1. neutral H atom interacting with a neutral Au atom in vacuum, pair energy minus the sum of the isolated-atom energies, lowest state found: scalar-relativistic MP2 (remark: not checked against measurements) interaction energy (0.07 Å apart) 8518.5 eV, interaction energy (0.1 Å apart) 4843.9 eV, interaction energy (0.125 Å apart) 3306.1 eV, interaction energy (0.15 Å apart) 2356.7 eV, interaction energy (0.2 Å apart) 1305.3 eV, interaction energy (0.25 Å apart) 796.9 eV
2. neutral Ba atom interacting with a neutral W atom in vacuum, pair energy minus the sum of the isolated-atom energies, lowest state found: scalar-relativistic ωB97M-V (remark: not checked against measurements) interaction energy (0.4 Å apart) 8688.2 eV, interaction energy (0.45 Å apart) 6011.8 eV, interaction energy (0.5 Å apart) 4309.7 eV, interaction energy (0.6 Å apart) 2372.7 eV, interaction energy (0.7 Å apart) 1362.9 eV, interaction energy (0.8 Å apart) 809.1 eV
3. neutral O atom interacting with a neutral Fe atom in vacuum, pair energy minus the sum of the isolated-atom energies, lowest state found: scalar-relativistic r2SCAN (remark: not checked against measurements) interaction energy (0.125 Å apart) 10137.1 eV, interaction energy (0.15 Å apart) 7349.1 eV, interaction energy (0.2 Å apart) 4178.6 eV, interaction energy (0.25 Å apart) 2579.5 eV, interaction energy (0.3 Å apart) 1707.2 eV, interaction energy (0.35 Å apart) 1189.8 eV
4. neutral As atom interacting with a neutral Ag atom in vacuum, pair energy minus the sum of the isolated-atom energies, lowest state found: scalar-relativistic LDA (remark: not checked against measurements; the basis may hold a barely bound electron too tightly) interaction energy (0.35 Å apart) 6363.5 eV
5. neutral K atom interacting with a neutral Te atom in vacuum, pair energy minus the sum of the isolated-atom energies, lowest state found: scalar-relativistic r2SCAN (remark: not checked against measurements) interaction energy (1.2 Å apart) 84.13 eV, interaction energy (1.3 Å apart) 57.62 eV, interaction energy (1.4 Å apart) 39.39 eV, interaction energy (1.5 Å apart) 27.13 eV, interaction energy (1.6 Å apart) 18.86 eV, interaction energy (1.8 Å apart) 8.992 eV
6. an isolated pair of neutral Kr and Sr atoms, lowest electronic state found, relative to the separate atoms: scalar-relativistic LDA (remark: not checked against measurements) interaction energy (3.5 Å apart) 0.005 eV, interaction energy (3.75 Å apart) -0.028 eV, interaction energy (4 Å apart) -0.044 eV
7. neutral Zn atom interacting with a neutral Se atom in vacuum, pair energy minus the sum of the isolated-atom energies, lowest state found: scalar-relativistic MP2 (remark: not checked against measurements) interaction energy (0.35 Å apart) 4509.6 eV, interaction energy (0.4 Å apart) 3099.4 eV, interaction energy (0.45 Å apart) 2223.8 eV, interaction energy (0.5 Å apart) 1625.6 eV, interaction energy (0.6 Å apart) 903.3 eV, interaction energy (0.7 Å apart) 531.5 eV
8. neutral Ge atom interacting with a neutral Lu atom in vacuum, pair energy minus the sum of the isolated-atom energies, lowest state found: scalar-relativistic PBE0 (remark: not checked against measurements) interaction energy (0.35 Å apart) 7951.5 eV, interaction energy (0.4 Å apart) 5358.9 eV, interaction energy (0.45 Å apart) 3747.2 eV, interaction energy (0.5 Å apart) 2691.3 eV, interaction energy (0.6 Å apart) 1442.3 eV, interaction energy (0.7 Å apart) 789.0 eV
9. neutral Co atom interacting with a neutral Bi atom in vacuum, pair energy minus the sum of the isolated-atom energies, lowest state found: scalar-relativistic MP2 (remark: not checked against measurements; lacks spin-orbit coupling, which matters here) interaction energy (1 Å apart) 195.0 eV, interaction energy (1.1 Å apart) 124.3 eV, interaction energy (2.2 Å apart) -0.830 eV
10. Ru + Ru system (two neutral atoms in free space), pair energy minus the sum of the isolated-atom energies, lowest state found: scalar-relativistic LDA (remark: not checked against measurements) interaction energy (0.7 Å apart) 921.2 eV, interaction energy (0.8 Å apart) 530.5 eV, interaction energy (0.9 Å apart) 306.6 eV, interaction energy (1 Å apart) 179.8 eV, interaction energy (1.1 Å apart) 105.3 eV, interaction energy (1.2 Å apart) 60.28 eV
11. neutral Br atom interacting with a neutral Lu atom in vacuum, pair energy minus the sum of the isolated-atom energies, lowest state found: scalar-relativistic PBE0 (remark: not checked against measurements) interaction energy (1.4 Å apart) 36.55 eV, interaction energy (1.5 Å apart) 23.14 eV, interaction energy (1.6 Å apart) 13.96 eV, interaction energy (1.8 Å apart) 3.198 eV, interaction energy (2 Å apart) -1.900 eV, interaction energy (2.2 Å apart) -4.137 eV
12. neutral Ni atom interacting with a neutral Cs atom in vacuum, pair energy minus the sum of the isolated-atom energies, lowest state found: scalar-relativistic r2SCAN (remark: not checked against measurements) interaction energy (1.3 Å apart) 36.43 eV, interaction energy (1.4 Å apart) 22.45 eV, interaction energy (1.5 Å apart) 13.48 eV, interaction energy (1.6 Å apart) 7.732 eV, interaction energy (1.8 Å apart) 1.869 eV, interaction energy (2 Å apart) -0.183 eV
13. neutral Ne atom interacting with a neutral Fe atom in vacuum, pair energy minus the sum of the isolated-atom energies, lowest state found: scalar-relativistic CCSD(T) (remark: not checked against measurements) interaction energy (2.8 Å apart) 0.127 eV
14. W + W system (two neutral atoms in free space), pair energy minus the sum of the isolated-atom energies, lowest state found: scalar-relativistic r2SCAN (remark: not checked against measurements; lacks spin-orbit coupling, which matters here) interaction energy (1.8 Å apart) -1.674 eV, interaction energy (2 Å apart) -3.509 eV
15. an isolated pair of neutral S and Mo atoms, lowest electronic state found, relative to the separate atoms: scalar-relativistic CCSD(T) (remark: not checked against measurements) interaction energy (1.2 Å apart) 44.18 eV, interaction energy (1.3 Å apart) 27.10 eV, interaction energy (1.4 Å apart) 15.55 eV, interaction energy (1.5 Å apart) 8.006 eV, interaction energy (1.6 Å apart) 3.131 eV, interaction energy (2 Å apart) -3.381 eV
16. neutral Na atom interacting with a neutral Sr atom in vacuum, pair energy minus the sum of the isolated-atom energies, lowest state found: scalar-relativistic PBE0 (remark: not checked against measurements) interaction energy (0.5 Å apart) 880.4 eV, interaction energy (0.6 Å apart) 510.4 eV, interaction energy (0.7 Å apart) 299.5 eV, interaction energy (0.8 Å apart) 185.3 eV, interaction energy (0.9 Å apart) 121.3 eV, interaction energy (1 Å apart) 83.36 eV